Calculated properties

When a neutral O interstitial in Sc5Pd4Si6 (C2/m) (30-atom cell) is calculated with r²SCAN, the electronic density of states near the Fermi level (within about 0.4 eV) is 0.313 states/eV per atom.
We ran vdW-DF3-opt2 on the (11-20) surface of HfCu2 (P6/mmm) (8.4 Å film) and found that its E_vac − E_F is 4.50 eV.